{"compound": "a-SiO2 carrying 2.1 trimethylsilyloxy groups and 2.1 OH per square nanometre", "system": "surface Si atom (bonded to O and 2 C, and to O of the adsorbate; 1.9 Å below the adsorbate-free surface's top heavy atom) beside reacted benzaldehyde (turned into C8H9O (with CH3 from the slab, on Si)), coverage 0.69 per nm²", "method": "PBEsol ΔSCF on r²SCAN+rVV10 geometries", "remark": "its lab check passed, but had no case like this; one small patch, and a learned potential made the glass; the surface is metastable, as it has a lower form; other products may be lower", "Si 2p3/2 core-level binding energy (CLBE, from the surface's pre-adsorption vacuum level, aligned to one measured peak) [eV]": 106.37, "binding energy offset of the silicon 2p3/2 photoemission peak from the substrate's own peak [eV]": -1.76}